Simulation summary

Ni3ZnN [P63/mmc] | r2SCAN with the coupling to phonons | Sommerfeld coefficient γ (r2SCAN, SOC-corrected where applicable) 20.23 mJ/(mol K²)
Ti2Mo2N3 [I4/mmm], spin-orbit: if heavy | r2SCAN with the coupling to phonons | Sommerfeld coefficient γ (r2SCAN, SOC-corrected where applicable) 9.88 mJ/(mol K²)